Computed values

DFT (PBEsol) gives a (101) film of ScAgAs2 (about 11 Å thick (on the ordered crystal's own axes), with Cd for the outermost Ag) a mean NN distance of 2.679 Å, a separation of the outermost nuclei along the surface normal of 9.704 Å and a distance from a substituent to the closest unsubstituted atom of the slab of 2.642 Å. r2SCAN meta-GGA predicts that the (10-10) surface of ZrCu2Ga (P63/mmc) (10.8 Å film) has a mean NN distance of 2.520 Å, a film thickness measured between the outermost atomic centers of 9.293 Å and a min. internuclear distance of 2.413 Å. DFT (PBEsol) gives the (100) facet of CaMgSi2P4 (I-4) (15.8 Å slab) a mean NN distance of 2.324 Å, a film thickness measured between the outermost atomic centers of 15.56 Å and a min. internuclear distance of 2.160 Å. DFT (PBEsol) gives the (001) facet of GdVO3 (Pnma) (5.3 Å slab) (remark: not the ground state) a mean NN distance of 1.979 Å, a film thickness measured between the outermost atomic centers of 4.360 Å and a min. internuclear distance of 1.880 Å. r2SCAN meta-GGA predicts that the (10-10) facet of Sc2PdGa3 (P6_3/mmc) (9.1 Å slab) has a mean NN distance of 2.715 Å, a film thickness measured between the outermost atomic centers of 8.028 Å and a min. internuclear distance of 2.499 Å. r2SCAN meta-GGA gives the (001) facet of Ba2Rh (P4_2/mnm) (11.4 Å slab) a mean NN distance of 2.905 Å, a film thickness measured between the outermost atomic centers of 9.180 Å and a min. internuclear distance of 2.805 Å. r2SCAN meta-GGA gives the (10-10) facet of Zr3MnAl3Si2 (P-62m) (11.4 Å slab) a mean NN distance of 2.565 Å, a film thickness measured between the outermost atomic centers of 9.989 Å and a min. internuclear distance of 2.494 Å. HSE06 hybrid DFT gives the (11-20) facet of SrPtWO6 (P312) (5.2 Å slab) a mean NN distance of 1.867 Å, a film thickness measured between the outermost atomic centers of 4.916 Å and a min. internuclear distance of 1.741 Å. r2SCAN meta-GGA gives the (11-20) surface of Hf3ZrCN2 (R3m) (4.8 Å film) a mean NN distance of 2.120 Å, a film thickness measured between the outermost atomic centers of 3.215 Å and a min. internuclear distance of 1.992 Å. r2SCAN meta-GGA gives the (100) facet of CoPt5 (Cmmm) (7.7 Å slab) a mean NN distance of 2.667 Å, a film thickness measured between the outermost atomic centers of 5.716 Å and a min. internuclear distance of 2.628 Å. DFT (PBEsol) gives the (010) surface of EuCl2 (Pnma) (8.8 Å film) a mean NN distance of 2.838 Å, a film thickness measured between the outermost atomic centers of 9.681 Å and a min. internuclear distance of 2.838 Å. HSE06 hybrid DFT predicts that the (010) facet of ordered Mg0.4Cd0.6Se0.4Te0.6 (Imm2) (6.7 Å slab) has a mean NN distance of 2.665 Å, a film thickness measured between the outermost atomic centers of 5.037 Å and a min. internuclear distance of 2.542 Å. r2SCAN meta-GGA gives the (100) facet of Ni4Au2Sn7 (C2/m) (6.6 Å slab) a mean NN distance of 2.619 Å, a film thickness measured between the outermost atomic centers of 4.745 Å and a min. internuclear distance of 2.554 Å. r2SCAN meta-GGA gives the (110) facet of La4AgAl (P4/mmm) (10.9 Å slab) a mean NN distance of 3.203 Å, a film thickness measured between the outermost atomic centers of 8.500 Å and a min. internuclear distance of 3.153 Å. DFT (PBEsol) predicts that the (001) facet of CaSn2Bi2 (Cmcm) (6.9 Å slab) has a mean NN distance of 3.186 Å, a film thickness measured between the outermost atomic centers of 4.835 Å and a min. internuclear distance of 3.059 Å. DFT (PBEsol) predicts that the (010) facet of PrAsTe (Pnma) (4.1 Å slab) has a mean NN distance of 2.750 Å, a film thickness measured between the outermost atomic centers of 3.211 Å and a min. internuclear distance of 2.348 Å.